Computed values

r²SCAN predicts that orthorhombic Sc6RhAg5 [Cmmm] has a colour CIELAB (L*) of 67, a colour CIELAB (a*) of 14, a colour CIELAB (b*) of 4 and a colour CIELAB (C*) of 15.
r²SCAN predicts that orthorhombic Sr2Mg3Zn6 [Cmmm] has a colour CIELAB (L*) of 87, a colour CIELAB (a*) of 1, a colour CIELAB (b*) of 3 and a colour CIELAB (C*) of 4.